Calculated properties

We ran r²SCAN+rVV10 on Pb4GeTeS4 (R-3m) and found that its modulus of rigidity is 34 GPa and its Young's modulus is 84 GPa. We ran r²SCAN+D4 on hexagonal BiZr₄Te₃ (P6̄m2) and found that its modulus of rigidity is 63 GPa and its Young's modulus is 155 GPa.